DFT results

Formula; Symmetry; System; Method; Remark; Result
CoPd; -; (0001) film, about 8 Å thick ({111} on the underlying cubic axes), with Ru for the outermost Pd; PBEsol+DMFT; -; "maximum dynamically screened moment of a d shell in the paramagnetic state 0.673 Bohr magnetons; largest instantaneous d-electron local moment 1.631 Bohr magnetons; quasiparticle mass renormalization 1.735"
ScFe6Ge4(0001); R-3m, no. 166; film 6.5 angstroms in thickness; PBEsol+DMFT; not the ground state; "maximum dynamically screened moment of a d shell in the paramagnetic state 1.856 Bohr magnetons; largest instantaneous d-electron local moment 2.402 Bohr magnetons; quasiparticle mass renormalization 4.475"
VCo3; Pm-3m; -; PBEsol+DMFT; -; "maximum dynamically screened moment of a d shell in the paramagnetic state 0.202 Bohr magnetons; largest instantaneous d-electron local moment 1.840 Bohr magnetons; quasiparticle mass renormalization 1.486"
TiIrCoAl; P4mm, no. 99; -; PBEsol+DMFT; -; "maximum dynamically screened moment of a d shell in the paramagnetic state 0.302 Bohr magnetons; largest instantaneous d-electron local moment 1.565 Bohr magnetons; quasiparticle mass renormalization 1.373"
ErCoC; P42/mmc; -; PBEsol+DMFT; -; "maximum dynamically screened moment of a d shell in the paramagnetic state 0.602 Bohr magnetons; largest instantaneous d-electron local moment 1.528 Bohr magnetons; quasiparticle mass renormalization 2.140"
Fe2Si (diiron silicide); P-62m, no. 189; Os incorporated on the Fe sublattice (13-fold site), 1/18 substitution; PBEsol+DMFT; -; "maximum dynamically screened moment of a d shell in the paramagnetic state 1.890 Bohr magnetons; largest instantaneous d-electron local moment 2.326 Bohr magnetons"
NbVAl6; P4/mmm; W substituting for V, 1 in 4; PBEsol+DMFT; -; "maximum dynamically screened moment of a d shell in the paramagnetic state 0.153 Bohr magnetons; largest instantaneous d-electron local moment 1.842 Bohr magnetons"
Cd6MgMnS4Se4; P2/m, no. 10; -; PBEsol+DMFT; -; "maximum dynamically screened moment of a d shell in the paramagnetic state 4.483 Bohr magnetons; largest instantaneous d-electron local moment 4.528 Bohr magnetons"
SrCo2GeP(100); I4mm, no. 107; film 3.8 angstroms in thickness; PBEsol+DMFT; -; "maximum dynamically screened moment of a d shell in the paramagnetic state 0.320 Bohr magnetons; largest instantaneous d-electron local moment 1.419 Bohr magnetons; quasiparticle mass renormalization 1.461"
FeNbF6; Fm-3m, no. 225; -; PBEsol+DMFT; -; "maximum dynamically screened moment of a d shell in the paramagnetic state 3.907 Bohr magnetons; largest instantaneous d-electron local moment 3.920 Bohr magnetons"
Ni5AuCu2In4; P3m1; Zn substituting for Cu (next to 3 Au, 5 In and 6 Ni), 1 in 6; PBEsol+DMFT; -; "maximum dynamically screened moment of a d shell in the paramagnetic state 0.145 Bohr magnetons; largest instantaneous d-electron local moment 0.969 Bohr magnetons"
Na2CrF4; P21/c, no. 14; -; PBEsol+DMFT; -; "maximum dynamically screened moment of a d shell in the paramagnetic state 3.923 Bohr magnetons; largest instantaneous d-electron local moment 3.951 Bohr magnetons"
Pd3Ni7(100); C2/m, no. 12; film 12.7 angstroms in thickness; PBEsol+DMFT; -; "maximum dynamically screened moment of a d shell in the paramagnetic state 0.809 Bohr magnetons; largest instantaneous d-electron local moment 1.045 Bohr magnetons; quasiparticle mass renormalization 3.001"
Fe3PtPdNi3; P4mm; -; PBEsol+DMFT; -; "maximum dynamically screened moment of a d shell in the paramagnetic state 2.643 Bohr magnetons; largest instantaneous d-electron local moment 2.831 Bohr magnetons"
Ni4Al; -; (001) film, about 7 Å thick, with Mo for the outermost Al; PBEsol+DMFT; -; "maximum dynamically screened moment of a d shell in the paramagnetic state 0.302 Bohr magnetons; largest instantaneous d-electron local moment 1.880 Bohr magnetons; quasiparticle mass renormalization 1.616"
MnFeIrAl; R3m, no. 160; Zn incorporated on the Ir sublattice, 1/8 substitution; PBEsol+DMFT; -; "maximum dynamically screened moment of a d shell in the paramagnetic state 3.069 Bohr magnetons; largest instantaneous d-electron local moment 3.332 Bohr magnetons"
MnNi2Ga3; P4/mmm; -; PBEsol+DMFT; -; "maximum dynamically screened moment of a d shell in the paramagnetic state 2.876 Bohr magnetons; largest instantaneous d-electron local moment 3.201 Bohr magnetons"
KNaCuS2; Cmc21, no. 36; -; PBEsol+DMFT; -; "maximum dynamically screened moment of a d shell in the paramagnetic state 0.067 Bohr magnetons; largest instantaneous d-electron local moment 0.477 Bohr magnetons; quasiparticle mass renormalization 1.043"
ordered Hf0.5Ti0.5N; P63/mmc, no. 194; -; PBEsol+DMFT; -; "maximum dynamically screened moment of a d shell in the paramagnetic state 0.000 Bohr magnetons; largest instantaneous d-electron local moment 1.457 Bohr magnetons"
MgMnF4(110); C2/c, no. 15; film 9.2 angstroms in thickness; PBEsol+DMFT; -; "maximum dynamically screened moment of a d shell in the paramagnetic state 4.930 Bohr magnetons; largest instantaneous d-electron local moment 4.936 Bohr magnetons"
ZrNiSi; I4/mmm; -; PBEsol+DMFT; -; "maximum dynamically screened moment of a d shell in the paramagnetic state 0.105 Bohr magnetons; largest instantaneous d-electron local moment 1.015 Bohr magnetons; quasiparticle mass renormalization 1.220"
Heusler FeCo2Ge; Fm-3m; Ag substituting for Ge, 1 in 8; PBEsol+DMFT; -; "maximum dynamically screened moment of a d shell in the paramagnetic state 2.594 Bohr magnetons; largest instantaneous d-electron local moment 2.779 Bohr magnetons"
HfMn4Ga; F-43m, no. 216; neutral Ga on the Hf site, supercell of 24 atoms; PBEsol+DMFT; -; "maximum dynamically screened moment of a d shell in the paramagnetic state 1.180 Bohr magnetons; largest instantaneous d-electron local moment 2.329 Bohr magnetons"
TiNbWAl; F-43m; (110) surface, 4.5 Å film; PBEsol+DMFT; -; "maximum dynamically screened moment of a d shell in the paramagnetic state 0.215 Bohr magnetons; largest instantaneous d-electron local moment 1.759 Bohr magnetons; quasiparticle mass renormalization 1.134"
Ti2CF2; P-3m1; -; PBEsol+DMFT; -; "maximum dynamically screened moment of a d shell in the paramagnetic state 0.106 Bohr magnetons; largest instantaneous d-electron local moment 1.473 Bohr magnetons"
NiAg2Al4; I4mm, no. 107; -; PBEsol+DMFT; -; "maximum dynamically screened moment of a d shell in the paramagnetic state 0.000 Bohr magnetons; largest instantaneous d-electron local moment 0.912 Bohr magnetons"
Zr2MoSi6(001); C222, no. 21; film 20.0 angstroms in thickness; PBEsol+DMFT; -; "maximum dynamically screened moment of a d shell in the paramagnetic state 0.051 Bohr magnetons; largest instantaneous d-electron local moment 1.731 Bohr magnetons; quasiparticle mass renormalization 1.025"
Pt2CuAl; P4/mmm, no. 123; Mn incorporated on the Cu sublattice, with 12.5% manganese; PBEsol+DMFT; -; "maximum dynamically screened moment of a d shell in the paramagnetic state 3.746 Bohr magnetons; largest instantaneous d-electron local moment 3.875 Bohr magnetons"
Co2AlSi; Fm-3m, no. 225; neutral Co on the Al site, supercell of 32 atoms; PBEsol+DMFT; -; "maximum dynamically screened moment of a d shell in the paramagnetic state 1.198 Bohr magnetons; largest instantaneous d-electron local moment 1.672 Bohr magnetons"
Fe10GaSn5; Immm, no. 71; -; PBEsol+DMFT; -; "maximum dynamically screened moment of a d shell in the paramagnetic state 2.311 Bohr magnetons; largest instantaneous d-electron local moment 2.568 Bohr magnetons"
CsCl-type cobalt monosilicide; Pm-3m, no. 221; -; PBEsol+DMFT; -; "maximum dynamically screened moment of a d shell in the paramagnetic state 0.254 Bohr magnetons; largest instantaneous d-electron local moment 1.314 Bohr magnetons"
CrGe2F6; P-1, no. 2; -; PBEsol+DMFT; -; "maximum dynamically screened moment of a d shell in the paramagnetic state 3.933 Bohr magnetons; largest instantaneous d-electron local moment 3.958 Bohr magnetons"